Simulation summary

Compound & Symmetry & Method & Width of the clear window above the lowest plasmon [eV] & Width of the hyperbolic range of photon energy [eV] & Chroma C* & Lightness L* & Redness a* & Yellowness b* \\
\hline
tetragonal Ba$_6$Bi$_3$O$_2$ & I4/mmm & r²SCAN & 0.85 & 0.00 & 4 & 58 & -1 & -4 \\